First-principles data

amorphous In-Ga-Zn oxide (In:Ga:Zn = 1:1:2), Ga atom (bonded to 5 O; 3.82 Å from the defect) at interstitial H (charge -1; as H on metal; nearest metals Zn at 1.7 Å, Zn at 1.7 Å, Zn at 2.7 Å, In at 2.9 Å and Zn at 3.0 Å) by LAK on r2SCAN geometries (remark: such values missed their lab check; a learned potential made the glass; usually not the lowest form at this charge) -> ⁷¹Ga quadrupolar coupling constant C_Q 9.0 MHz
amorphous-phase Al2O3, reaction Al-O + HBr → Al-Br + H-O of one molecule with one Al-O bond, at one 1.74 Å bond picked as typical, with the attacked Al bonded to 4 O, and the leaving O to 3 Al at angles of 114° and 116° to the bond by PBE0-D3(BJ) on r2SCAN+rVV10 geometries (remark: the same calculation in r2SCAN+rVV10 missed its lab check on reaction energies; a learned potential made the glass; other bonds change too; the search is unsure in glasses with a metal; the attacked bond doesn't fully break) -> net reaction energy E_rxn (reference: molecule in vacuum and empty glass matrix, negative values favorable) 0.85 eV
clean W(110), reaction Mo(cht)(CO)3 → C10H7MoO3* + H* (by C-H scission; Mo(cht)(CO)3 = tricarbonyl(cycloheptatriene)molybdenum) at a full inhibitor layer of trimethoxy(propyl)silane (bound by Si(nPr)(OMe)3 → SiC5H13O2* + CH2O* + ½ H2; 2.0 per nm²), 1.48 nm² cell by r2SCAN+rVV10 (remark: not checked against measurements; an unconfirmed saddle; the inhibitors move aside, over an unknown barrier) -> ΔE_TS (vs. separated reactants) 1.39 eV, reaction barrier from the adsorbed state 2.27 eV, transition-state energy difference between the inhibited and uninhibited surfaces (inhibited − uninhibited, each at its best site) 7.50 eV
monoclinic ordered In0.125Al0.875N (space group Cm), P substituting for N (PN), an ordered alloy, on the 2a site with 4 Al neighbours at a mean 1.94 Å by DD-RSH-CAM (remark: this charge state isn't settled) -> P–N nearest-neighbour bond length for charge +6 1.68 Å, phosphorus displacement from the lattice site in the +6 charge state 1.59 Å, P–N nearest-neighbour bond length for charge +2 1.84 Å, phosphorus displacement from the lattice site in the +2 charge state 0.37 Å, P–Al nearest-neighbour bond length for charge +1 2.27 Å, phosphorus displacement from the lattice site in the +1 charge state 0.04 Å
reaction Ir(C2H4)2(acac)(g) + 35/4 O2(g) → Ir(s) + 7 CO2(g) + 2 CO(g) + 4 H2(g) + 7/2 H2O(g), acac: acetylacetonate by CCSD(T) with measured sublimation enthalpies -> ΔH_298K for the reaction -37.28 eV
Σ5 (001) twist grain boundary in L12 Al3Sc by PBEsol (remark: not checked against measurements; the cut leaves faces that lie above the crystal's plain ones) -> work of separation 2.28 J/m²
amorphous HfO2 with 6.7 OH per nm², reaction O-H* + Hf(OtBu)4 → O-Hf(OtBu)3* + tBuOH (Hf(OtBu)4 = tetrakis(tert-butoxo)hafnium) at a full inhibitor layer of aniline (bound by aniline + OH* → C6H6N* + H2O; 4.2 per nm²), 1.19 nm² cell by ωB97M-V//r2SCAN+rVV10 (remark: not checked against measurements; a surface atom is drawn up, over an unknown barrier; an unconfirmed saddle; crowded by its periodic images; one patch of a glass that a learned potential made) -> reaction barrier from the adsorbed state 2.37 eV
InGaZnO4 with an amorphous structure, O atom (bonded to 2 In and 1 Ga; 3.65 Å from the defect) at interstitial H (charge +1; as a hydroxyl; nearest metals Ga at 2.5 Å, In at 2.6 Å, In at 2.8 Å, Zn at 2.8 Å and Ga at 2.8 Å) by HSE06 on r2SCAN geometries (remark: such values missed their lab check; a learned potential made the glass) -> electric quadrupole coupling constant C_Q of the O-17 nucleus 5.30 MHz
gaseous NbCl3, name: niobium trichloride by binary-encounter-Bethe (BEB) theory on Hartree-Fock orbitals with an ωB97M-V threshold (remark: not checked against measurements; Hartree-Fock's electronic state may differ from DFT's) -> electron-impact TICS at 10 eV 0.140 Å², electron-impact TICS at 12 eV 0.357 Å², electron-impact TICS at 15 eV 1.59 Å², electron-impact TICS at 20 eV 5.02 Å², electron-impact TICS at 30 eV 9.26 Å², electron-impact TICS at 50 eV 12.6 Å²
MoF6 on NH2/OH/NH-terminated amorphous Si2N2O (1.7/3.4/3.4 groups per nm²), coverage 0.85 per nm², intact by RPBE-D3//r2SCAN+rVV10 (remark: not checked against measurements; one small patch, and a learned potential made the glass; the surface is metastable, as it has a lower form) -> adsorption energy, negative when adsorption is favourable -0.29 eV
the gas-phase dissociation LaCl3(AsH3)⁺ → LaCl2(AsH3) + Cl⁺ by ωB97M-V//ωB97X-D3(BJ) (remark: not checked against measurements) -> ΔE_diss(0 K) 9.36 eV
SiIN(C(CH3)(NCH(CH3)2))(CH(CH3)2) adsorbed on Ni-terminated δ-Ni2Si(100) (axes b < a < c) by optB88-vdW//rev-vdW-DF2 (remark: the same calculation in rev-vdW-DF2 missed its lab check) -> formation energy with respect to gaseous CH4, NH3, SiH4, HI and H2 2.74 eV